* HfNiIrGa (F-43m, No. 216): DFT-r2SCAN nearest neighbours (Hf–Ir) 2.68 Å, nearest neighbours (Hf–Ni) 2.68 Å, nearest neighbours (Ni–Ga) 2.68 Å
* NbI2F2 (Immm): r2SCAN+rVV10 nearest neighbours (Nb–F) 1.88 Å, nearest neighbours (Nb–I) 2.76 Å
* MgInAlS4 (Imma, No. 74): DFT-r2SCAN nearest neighbours (Al–S) 2.27 Å, nearest neighbours (Mg–S) 2.57 Å, nearest neighbours (In–S) 2.60 Å
* Ba2NH (R-3m, No. 166): DFT-r2SCAN nearest neighbours (Ba–N) 2.76 Å, nearest neighbours (Ba–H) 3.03 Å
* ThPoS (Pnma, No. 62): r2SCAN+rVV10 nearest neighbours (Th–S) 2.85 Å, nearest neighbours (Th–Po) 3.34 Å
* Ba8Sn2Sb (C2/m, No. 12): DFT-r2SCAN nearest neighbours (Ba–Sb) 3.49 Å, nearest neighbours (Ba–Sn) 3.57 Å
* ZrP2 (P4/nmm, No. 129): DFT-r2SCAN nearest neighbours (P–P) 2.52 Å, nearest neighbours (Zr–P) 2.69 Å
* Ni4GaGe (Pmc2_1, No. 26): DFT-r2SCAN nearest neighbours (Ni–Ge) 2.34 Å, nearest neighbours (Ni–Ga) 2.39 Å